Calculated properties

crystal	symmetry	observed	method	calculated band gap E_g [eV]
V4Sc2O9	P-3c1, no. 165	-	HSE	2.50
MgCu2SiSe3S	Cm, no. 8	-	HSE	2.22
AgBO2	Cc, no. 9	-	HSE	2.77
orthorhombic InS	Pnnm	band gap = 2.07 eV (orthorhombic, 4.2 K)	HSE	1.88
ordered Ba0.875Ca0.125As2S4	P1, no. 1	-	HSEsol	2.69
RbO3	P2_1, no. 4	-	HSE	3.22
Cu2GeSe2S	Cc, no. 9	-	HSE	0.65
Mn2BiO6	P-31m, no. 162	-	HSE	0.87